First-principles data

r2SCAN+rVV10 predicts that the (101) surface of Cu2InGaTe4 (I-4) (ending in Te over Ga, from the bulk band edges) has an electron affinity χ of 4.23 eV.

r2SCAN+rVV10 gives the (10-1) surface of C2H20CuLi2N6O22P6 (P-1) (ending in O (out of HNO2) over O (out of HP2O3), H (out of HO), H, O (out of HO), H, HP2O2 (out of HP2O3), HNO (out of HNO2) and O) a surface energy γ of 0.40 J m⁻².

r2SCAN predicts that a random alloy of La3Nb0.7Sb0.3O7 (Cmcm) (remark: The cell didn't keep the structure that is given, since the atoms of one kind of site moved 0.17 Å together, so its values are those of a distorted form) has an atomic volume of 15.1 Å3/atom.

r2SCAN predicts that a neutral vacant Si site in γ-yttrium pyrosilicate (P21/c) (in the silicon-rich limit) has a ΔM_tot of 0.0 μ_B.

r2SCAN with HSE06 band edges gives interstitial H in CaCuN (P42/mmc) (in the growth that favours it most) a ΔE_f(q = +1) with the Fermi energy at the VBM of 0.40 eV and a ΔE_f(q = -1) with the Fermi energy at the VBM of 2.45 eV.

r2SCAN with HSE06 band edges gives Cr on Cu's site in SrCuSeF (P4/nmm) a (0/+) donor level above the valence band of 0.81 eV and a (0/+) donor level below the conduction band of 1.67 eV.

r2SCAN with HSE06 band edges predicts that substitutional In on the Si site in FeSi-type ruthenium monosilicide has a (-/0) acceptor level above the valence band of 0.01 eV and a (-/0) acceptor level below the conduction band of 0.73 eV.

DD-RSH-CAM gives a vacant N site in Hf3O3N2 (Cm) (Wyckoff position 2a (0.16, 0, 0.51)) (remark: further charges may be stable) a (2+/3+) triple donor level above the valence band of 2.15 eV, a (2+/3+) triple donor level below the conduction band of 3.08 eV, a (+/2+) double donor level above the valence band of 2.65 eV, a (+/2+) double donor level below the conduction band of 2.58 eV, a (-/+) transition level above the valence band of 4.48 eV and a (-/+) transition level below the conduction band of 0.74 eV.

r2SCAN+U predicts that the CrGeWO6 (1 0 0) surface (P42nm) (terminated by 3 O over CrGeW) has an average surface energy of 1.59 J m⁻², an occupied surface-state energy relative to the VBM of 0.85 eV and a mean tensile surface stress τ (in-plane average) of 1.6 N/m.

r2SCAN+rVV10 gives the HgGeSe (1 0 0) surface (C2/m) (terminated by Ge over Se) a work function Φ of 4.32 eV.

HSE06 gives C on O's site next to Ti on Zr's site in monoclinic ZrO2 (P21/c) (remark: some electrons of C_O–Ti_Zr(-3) may be the host's own) a binding energy E_b for (C_O–Ti_Zr)′′′ formed from C_O′′ + Ti_Zr′ (energy cost of separating the pair) of -0.51 eV.

HSE06 predicts that the antifluorite potassium hexabromoplatinate (1 1 1) surface (terminated by KBr3 over Pt, from the bulk band edges) has an electron affinity χ of 4.93 eV.

DD-RSH-CAM predicts that C on As's site in Zn2SnSiAs4 (I-4) has a (-/0) acceptor level above the valence band of 0.02 eV and a (-/0) acceptor level below the conduction band of 1.47 eV.

r2SCAN with HSE06 band edges predicts that substitutional Ti on the Ta site in wolframite-type gallium tantalate (remark: further charges may be stable) has a free-to-bound emission linewidth at 300 K (electron capture in charge state 0) of 0.70 eV.

r2SCAN+rVV10 gives the Cs3Nb2Cl9 (10-11) surface (P63/mmc) (terminated by Cl over Cs) an occupied surface-state energy relative to the VBM of 0.28 eV, an onset of empty surface states below the bulk CB edge of 0.23 eV and a tensile surface stress τ averaged over in-plane directions of 0.0 N/m.

r2SCAN+rVV10 gives the (010) surface of CdZnSe2 (Pmn21) (ending in Zn over Se, from the bulk band edges) an electron affinity χ of 4.62 eV.

HSE06 predicts that the SrTi2O5 (2 0 -1) surface (C2) (terminated by half a layer of Sr over O, from the bulk band edges) has an electron affinity χ of 2.28 eV.

HSE06 predicts that Ga on Ti's site next to Mg on Ti's site in rutile TiO2 (P42/mnm) (remark: sensitive to the host's soft mode; Ga_Ti–Mg_Ti(0) may not be converged) has a binding energy E_b for (Ga_Ti–Mg_Ti)^{×} formed from Ga_Ti^{×} + Mg_Ti^{×} (energy cost of separating the pair) of 0.13 eV.

r2SCAN predicts that the (10-10) surface of La3NiAlS7 (P63) (ending in S over LaS, from the bulk band edges) has an E_vac − E_VBM of 5.62 eV.

r2SCAN with HSE06 band edges predicts that substitutional Ga on the Ge site in β-germanium(IV) nitride (P63/m) (remark: further charges may be stable) has a zero-phonon line energy E_ZPL for capture of an electron by the defect with charge 0 of 2.69 eV, a d_FC (electron capture, initial charge state 0) of 0.69 eV, an average phonon energy for electron capture in charge state 0 of 59 meV, a lower-bound estimate of the Huang–Rhys parameter S for electron trapping in charge state 0 of 11.7, a classical energy barrier to non-radiative electron capture by the defect in charge state 0 of 1.43 eV and a PL peak position for radiative electron capture by the 0 charge state of 2.00 eV.

HSE06 predicts that Ta vacancy in NaTa3O8 (Ibam) (site 8j at 0.24 0.26 0) (remark: further charges may be stable) has a (2+/3+) triple donor level above the valence band of 0.76 eV, a (2+/3+) triple donor level below the conduction band of 3.47 eV, a (+/2+) double donor level above the valence band of 1.37 eV, a (+/2+) double donor level below the conduction band of 2.86 eV, a (-/+) transition level above the valence band of 1.81 eV and a (-/+) transition level below the conduction band of 2.42 eV.

r2SCAN predicts that the TaMnGe (10-10) surface (P-62m) (terminated by half a layer of Mn over TaMnGe) has a work function Φ of 4.24 eV.

r2SCAN+rVV10 predicts that the Ba2As2S5 (2 1 0) surface (Pca21) (terminated by half a layer of As2S10 over AsS, from the bulk band edges) has an E_vac − E_VBM of 5.15 eV.

r2SCAN predicts that the inverse spinel copper(II) gallate (1 0 1) surface (Imma) (terminated by half a layer of Cu over Ga) has an onset of empty surface states below the bulk CB edge of 0.81 eV and a tensile surface stress τ averaged over in-plane directions of -1.1 N/m.

r2SCAN predicts that the (211) surface of Ca6Ag16N (Im-3m) (ending in half a plane of Ag over Ca2Ag2) has a work function Φ of 3.25 eV.

r2SCAN+rVV10 gives Hf/Sn site exchange in HfSnS3 (Pnma) (charge: 0) a formation energy of a close antisite pair of 2.87 eV.

r2SCAN+U predicts that the (101) surface of Fe10O11 (P-1) (ending in O over Fe) has a local magnetic moment of the topmost Fe atoms of 3.24 μ_B.

r2SCAN predicts that the complex formed by B on a lattice site and Sn on a lattice site in diamond (carbon) has a binding energy E_b for (B_C–Sn_C)′ formed from B_C′ + Sn_C^{×} (energy cost of separating the pair) of -1.10 eV.

r2SCAN+rVV10 with HSE06 band edges gives Te on the Bi site in TlBiTe2 (thallium bismuth telluride) (R-3m) (in the growth regime where the defect forms most readily) (remark: further charges may be stable) a ΔE_f(q = +1) with the Fermi energy at the VBM of 0.05 eV, a ΔE_f(q = 0) with the Fermi energy at the VBM of 0.65 eV and a ΔE_f(q = -1) with the Fermi energy at the VBM of 1.18 eV.

HSE06 predicts that the baddeleyite-type niobium oxynitride (0 0 1) surface (P21/c) (terminated by N over O, from the bulk band edges) has an E_vac − E_VBM of 7.68 eV.

r2SCAN+rVV10 gives the Ba2GdCl7 (0 1 0) surface (P21/c) (terminated by Ba over Cl and Cl, from the bulk band edges) an electron affinity χ of 2.70 eV.

HSE06 predicts that the Y3Cu3Sb4 (1 0 0) surface (I-43d) (terminated by half a layer of Y2Cu2 over 2 Sb, from the bulk band edges) has an E_vac − E_VBM of 4.09 eV.